AgCu3Au4Sn4 [C2/m] / r2SCAN / formation energy from the elements -0.05 eV atom⁻¹
Bi8 S3 Te9 [Pm, no. 6] / r2SCAN+D3(BJ) / formation energy from the elements -0.26 eV atom⁻¹
As3 P2 Sb3 Zn4 [P1, no. 1] / HSE06 (remark: doubtful: it includes the strain energy of another functional's geometry) / formation energy from the elements -0.07 eV atom⁻¹
NaSiGe5 [Cmc21] / r2SCAN / formation energy from the elements 0.03 eV atom⁻¹